{"formula": "ScNiZn", "sg": "Cmcm", "xc": "r2SCAN meta-GGA", "temperature coefficient of resistance (TCR) at 300 K [% per K]": 0.37, "electrical resistivity at 77 K [micro-ohm cm]": 2.4, "300 K resistivity of a 8 nm line along the most conductive of the three axes [micro-ohm cm]": 21, "current-weighted carrier mean free path ℓ (300 K) [nm]": 7.4, "Drude scattering time τ at 300 K [fs]": 13, "Wiedemann–Franz estimate of κe at T = 300 K [W m⁻¹ K⁻¹]": 43}